1. K2FeAuI6 (P2_1/c): r2SCAN+rVV10 net magnetic moment μ 0.00 Bohr magnetons per atom
2. ScRu2C2 (P-3m1): r²SCAN net magnetic moment μ 0.00 Bohr magnetons per atom
3. Rb8Gd2O7 (P2_1/c): r²SCAN net magnetic moment μ 0.00 Bohr magnetons per atom
4. LiAg2PS4 (I222): r2SCAN+rVV10 net magnetic moment μ 0.00 Bohr magnetons per atom
5. Hf2HgSe (P6_3/mmc): r²SCAN net magnetic moment μ 0.00 Bohr magnetons per atom
6. Ca2LaBiO6 (P2_1): PBE net magnetic moment μ 0.00 Bohr magnetons per atom
7. TmCo2ScO6 (Pmc21): PBE (remark: 4f moments left out) net magnetic moment μ 0.00 Bohr magnetons per atom
8. FeVSiO4 (C2/c): r2SCAN+U net magnetic moment μ 0.00 Bohr magnetons per atom
9. BaOs2O6 (I4_122): r²SCAN net magnetic moment μ 0.00 Bohr magnetons per atom
10. CaSbO2Br (P2_1/m): r2SCANh net magnetic moment μ 0.00 Bohr magnetons per atom
11. BaMgSbF (P4/nmm): HSE06 net magnetic moment μ 0.00 Bohr magnetons per atom
12. AlNbSe4Br4 (P-1): r2SCAN+D4 net magnetic moment μ 0.00 Bohr magnetons per atom
13. NaMn4As3 (P4/mmm): PBE net magnetic moment μ 0.00 Bohr magnetons per atom
14. NiMnS2 (P-3m1): r²SCAN net magnetic moment μ 0.75 Bohr magnetons per atom
15. MnRhIr2 (P4/mmm): PBE net magnetic moment μ 0.00 Bohr magnetons per atom
16. Sr6Mn3O11 (Immm): r2SCAN+U net magnetic moment μ 0.00 Bohr magnetons per atom
17. EuInAlS4 (Ama2): r2SCAN+rVV10 (remark: the magnetic order is undecided) net magnetic moment μ 1.00 Bohr magnetons per atom
18. KBa (P-6m2): PBE net magnetic moment μ 0.00 Bohr magnetons per atom
19. Ir2CoGe (I4/mmm): r²SCAN net magnetic moment μ 0.55 Bohr magnetons per atom
20. La2AgGaO6 (R-3): r²SCAN net magnetic moment μ 0.00 Bohr magnetons per atom
21. Fe7GaN2 (Fm-3m): r²SCAN net magnetic moment μ 1.75 Bohr magnetons per atom
22. MoO2 (Pnma): r2SCAN+U net magnetic moment μ 0.67 Bohr magnetons per atom
23. CaCu2F7 (C2/c): r²SCAN net magnetic moment μ 0.00 Bohr magnetons per atom
24. RhV2O5F (Pmn2_1): r²SCAN (remark: the magnetic order is undecided) net magnetic moment μ 0.22 Bohr magnetons per atom
25. NaBa2CuO4 (I4/mmm): PBE net magnetic moment μ 0.00 Bohr magnetons per atom
26. KLiBeF4 (P6_3): r2SCAN+rVV10 net magnetic moment μ 0.00 Bohr magnetons per atom
27. Ti2CuP (P2_1/m): r²SCAN net magnetic moment μ 0.00 Bohr magnetons per atom
28. SmRh3B2 (P6/mmm): PBE (remark: 4f moments left out) net magnetic moment μ 0.00 Bohr magnetons per atom
29. tetragonal Na2ZnSnS4: HSEsol net magnetic moment μ 0.00 Bohr magnetons per atom
30. Mn8Co3Ni3Cu2 (Pm-3m): r²SCAN net magnetic moment μ 2.30 Bohr magnetons per atom
31. Heusler LuPt2In: PBE net magnetic moment μ 0.00 Bohr magnetons per atom
32. Cs2SeCl6 (P42/m): r2SCAN+rVV10 net magnetic moment μ 0.00 Bohr magnetons per atom